compound & space group & system & theory & result \\
\hline
TaVC$_{2}$ & P4/mmm & - & DFT (PBEsol) & volume per atom 10.0 Å³ per atom \\
Ti$_{4}$SiPd & P$\bar{6}$m2 & (11$\bar{2}$0) slab, t$_{film}$ = 9.0 Å & PW91 & work function Φ 3.71 eV \\